crystal	symmetry	case	theory	remark	result
the gas-phase dissociation PdMe → Pd + CH3	-	-	PBE0-D3(BJ)//ωB97X-D3(BJ)	not checked against measurements	BDE at 0 K 1.90 eV
reaction Ir(CH3C(O)CHC(CH2)O)(acac)* → Ir(acac)* + CH3C(O)CHC(CH2)O* on Si-terminated IrSi(011) (axes b < a < c)	-	acac: acetylacetonate	RPBE//rev-vdW-DF2	the barrier may be too low, as DFT didn't follow the whole path; the barrier may be far too high, as the path may not begin at the reactant's lowest pose	transition-state energy relative to the adsorbed reactant 0.30 eV
the reaction CH3N* → CH3* + N* on Si-terminated ZrSi2(021) (axes c < a < b)	-	-	optB88-vdW//rev-vdW-DF2	the same calculation in rev-vdW-DF2 missed its lab check	transition-state energy relative to the adsorbed reactant 2.07 eV
interstitial N₂ molecule in 1:2:1 amorphous In-Ga-Zn oxide (ratio In:Ga:Zn)	-	site next to a void, relaxing at q = 0 to an N₂ molecule with no N–metal bonds, Fermi level at the CBM, referenced to gas-phase N₂	HSE06 (relaxed in HSE06)	a learned potential made the glass; not checked against measurements; without dispersion; one site in one model	energy required to form the defect in charge state 0 0.84 eV
Si₄₄N₆₂H₂₆ supercell representing amorphous SiN:H with 20 at% H	-	reaction Si-H + HBr → Si-Br + H2 of one molecule with one Si-H bond, averaged over 3 representative bonds	PBE0-D3(BJ) on r2SCAN+rVV10 geometries	the same calculation in r2SCAN+rVV10 missed its lab check on reaction energies; the glass is a bond-switching model; many such bonds gave no path	net reaction energy (zero at infinitely separated molecule and glass, byproduct evolved as free gas, exothermic negative) -0.12 eV
reaction N(CH3)2* + HI* → HN(CH3)2* + I* on Mo(110)	-	-	harmonic transition-state theory on optB88-vdW//rev-vdW-DF2	the same calculation in rev-vdW-DF2 missed its lab check on barriers; probably too high; no saddle, as the path falls straight to the products	log10 of the forward reaction rate per site in s⁻¹ at unit coverages and 200 °C 6.8; log10 of the forward reaction rate per site in s⁻¹ at unit coverages and 300 °C 8.0; log10 of the forward reaction rate per site in s⁻¹ at unit coverages and 400 °C 8.8; log10 of the reverse rate constant in s⁻¹ at 300 °C, per site at unit coverages -5.3
zincite (ZnO)	-	C at the O position, charge 0, spin 1, about C1 symmetry, nucleus: O with 4 Zn at 1.97 to 1.98 Å, 3.19 Å from the atom with the most spin	r2SCAN on HSE06 geometries	in a test radical the isotropic part was over 25% off the all-electron value	isotropic hyperfine parameter a for ¹⁷O -9.64 MHz; axial component of the ¹⁷O hyperfine tensor, (A∥ − A_iso)/2 -4.09 MHz
gaseous Ru(allyl)2⁻	-	doublet, anion of: bis(allyl)ruthenium	ωB97X-D3(BJ)	-	smallest ruthenium–carbon internuclear separation (central atom to ligand) 2.073 angstrom; maximum Ru–C distance (central atom to ligand) 2.162 angstrom; allyl-Ru-allyl angle 168 degrees
adsorbate-free Al(111)	-	P atom (bonded to 3 H, and to Al of the surface) of intact adsorbed PH3, coverage = 0.91/nm2	r2SCAN on r2SCAN+rVV10 geometries	-	Bader atomic charge q(P) in the electronic ground state 1.26 e; q_Bader(P) with the core hole (hole charge included) 0.06 e; increase in the adsorbate's Bader electron population with the core hole (an overestimate of the charge transfer) 0.66
adsorbate-free Ru(0001)	-	C atom (bonded to 3 H and Si; one of 3 alike) of intact adsorbed SiMe3(NEt2), coverage = 0.99/nm2	r2SCAN on r2SCAN+rVV10 geometries	the hole is probably overscreened in this small cell; a charge-transfer final state, so the main line may lie higher	q_Bader(C) with the core hole (hole charge included) -1.41 e; increase in the adsorbate's Bader electron population with the core hole (an overestimate of the charge transfer) 0.57
gas-phase dissociative electron attachment e⁻ + VCl3(SMe) → VCl3 + SMe⁻	-	-	ωB97M-V//ωB97X-D3(BJ)	not checked against measurements; far from the other functionals	thermodynamic threshold (T = 0 K) 0.21 eV
InP	F-43m	under a constant hydrostatic pressure of 8 GPa, in tension along [111], other stresses relaxed, stress and strain counted from the hydrostatic state	r2SCAN	-	transverse strain ε⊥ orthogonal to [11̄0] and the load under an applied tensile strain of 15% -3.6 %; transverse strain ε⊥ orthogonal to [11̄0] and the load under an applied tensile strain of 17.5% -3.9 %; transverse strain ε⊥ orthogonal to [11̄0] and the load under an applied tensile strain of 20% -4.3 %; transverse strain ε⊥ orthogonal to [11̄0] and the load under an applied tensile strain of 22.5% -4.6 %; transverse strain ε⊥ orthogonal to [11̄0] and the load under an applied tensile strain of 23.8% -4.6 %; transverse strain ε⊥ orthogonal to [11̄0] and the load under an applied tensile strain of 25% -4.7 %
InGaZnO₄	P2/m, No. 10	pair made of an O interstitial and Sn at the Ga position, Ga and Zn ordered in rows, charge 0, spin 1/2, about C1 symmetry, nucleus: O with 2 Zn at 1.98 Å, 1 O at 2.14 Å, 1 Ga at 2.21 Å and 1 Sn at 2.21 Å, part of the defect, 2.14 Å from the atom with the most spin	DD-PBE0 on HSE06 geometries	this charge is never the stable one	isotropic hyperfine parameter a for ¹⁷O -65.6 MHz; axial component of the ¹⁷O hyperfine tensor, (A∥ − A_iso)/2 -63.4 MHz; ¹⁷O quadrupole coupling constant -5.78 MHz; net unpaired spin inside the atomic Voronoi polyhedron 0.388 electrons
α-cristobalite SiO₂(101) slab terminated by 4.9 single Si–OH groups per nm² of surface	-	etch step (*O)3Sn(OH) + HF(g) → (*O)3SnF + H2O(g) (HF replacing OH; Sn in place of the reacting Si atom), 1.63 nm² supercell	r2SCAN+rVV10	-	change in outward dipole moment per cell after the reaction step and removal of any gaseous product, relative to the surface before the step -0.01 e Å
hydrogenated amorphous silicon carbide (SiC:H) with 42% H (modelled as Si40C44H60)	-	one Ne atom, at one cell's bottleneck, centred 1.71 Å from the nearest atom of the undisturbed glass, closest contact Ne to H 1.93 Å	r2SCAN+rVV10	the glass is a bond-switching model	hop distance over the barrier 3.2 angstrom; greatest start-to-end displacement of an atom of the glass matrix in the activated hop 0.2 angstrom; diffusion barrier of that individual hop from its less stable site, with coarser settings 0.24 eV; migration energy Em for that individual jump from its deeper side, computed with coarser settings 0.38 eV
bare C54-TiSi2(001)	-	surface Ti atom (bonded to 8 Si, and to S of the adsorbate; level with the adsorbate-free surface's top heavy atom) beside intact adsorbed H2S, coverage 0.64 per nm²	r2SCAN on r2SCAN+rVV10 geometries	the thin slab distorts; the surface is metastable, as it has a lower form; at best metastable, as a reacted form is lower	Bader atomic charge q(Ti) in the electronic ground state 1.27 e; q_Bader(Ti) with the core hole (hole charge included) 0.86 e
beta-Si₃N₄	-	Sb at the Si position, overall spin moment 0 μB when the defect charge is +1, 1 μB when it is 0	r2SCAN	one charge is never the lowest (negative U); such values missed their lab check	PL FWHM (0 K, electron capture, initial charge +1) 0.53 eV; 0 K emission peak width (FWHM) for capture of a VBM hole by the 0 charge state 0.59 eV
the gas-phase dissociative electron attachment e⁻ + TaCl3Br2 → TaCl2Br2 + Cl⁻	-	-	ωB97M-V//ωB97X-D3(BJ)	not checked against measurements	thermodynamic threshold (T = 0 K) -0.12 eV
elementary step CCHCHCC* + * → CCHCHC* + C* on Ir(211)	-	-	r2SCAN+rVV10//rev-vdW-DF2	not checked against measurements	surface reaction energy ΔE, each adsorbate in its own cell -0.12 eV
the gas-phase reaction SiCl3(CH2CH2CH3) + Si(NH2)4 → Si(NH2)3(NHSiCl2(CH2CH2CH3)) + HCl	-	second reactant: a molecular model of an amino group; surface modeled: silicon nitride	transition-state theory with Eckart tunneling on PBE0-D3(BJ)//ωB97X-D3(BJ)	not checked against measurements	log₁₀ of the rate coefficient in cm³ molecule⁻¹ s⁻¹ at 100 °C in the high-pressure limit -18.7; log₁₀ of the rate coefficient in cm³ molecule⁻¹ s⁻¹ at 200 °C in the high-pressure limit -18.2; log₁₀ of the rate coefficient in cm³ molecule⁻¹ s⁻¹ at 300 °C in the high-pressure limit -17.8; log₁₀ of the rate coefficient in cm³ molecule⁻¹ s⁻¹ at 400 °C in the high-pressure limit -17.5
cyclo[CH2CH2CH2CHCH] adsorbed on Si-terminated MnP-type RhSi(011) (axes b < a < c)	-	-	detailed balance with unit sticking on r2SCAN+rVV10//rev-vdW-DF2	the same calculation in rev-vdW-DF2 missed its lab check on binding energies	log10 of the rate constant for desorption in s⁻¹ at 200 °C 5.8; log10 of the rate constant for desorption in s⁻¹ at 300 °C 7.9; log10 of the rate constant for desorption in s⁻¹ at 400 °C 9.4
gaseous SiMe(NC4H8)	-	name: methyl(pyrrolidino)silicon	ωB97M-V//ωB97X-D3(BJ)	-	ΔE for cation relaxation from the neutral equilibrium structure -0.42 eV
wurtzite GaN	P6₃mc, No. 186	Re at the Ga position, overall spin moment 2 μB when the defect charge is +2, 1 μB when it is +1	DD-r2SCAN	such values missed their lab check	energy released on relaxing charge state +2 from the equilibrium geometry of charge state +1 to its own 0.60 eV; Huang–Rhys S of the final charge state +2 after a vertical transition at the geometry of charge state +1 17; ħΩ (charge +2, +2/+1 configuration coordinate) 30 meV; energy released on relaxing charge state +1 from the equilibrium geometry of charge state +2 to its own 0.56 eV; Huang–Rhys S of the final charge state +1 after a vertical transition at the geometry of charge state +2 16; ħΩ (charge +1, +2/+1 configuration coordinate) 30 meV
monoclinic ZrO₂ (1̄11) surface without adsorbates	-	etch step CF3I(g) → CF3 (on 1 O and 1 Zr) + I (on 2 Zr) (CF3I breaking its C-I bond), 1.33 nm² supercell	HSE06-D3(BJ)//r2SCAN+rVV10	-	calculated E_gap (thin slab, incl. surface states, before reaction) 5.25 eV; highest occupied orbital energy of the initial slab on the absolute vacuum scale -7.57 eV; LUMO level of the slab before the etch step (E_vac = 0) -2.32 eV; calculated thin-slab band gap including surface states at the transition state 2.87 eV; calculated Eg of the thin slab with adsorbed products, surface states included 3.96 eV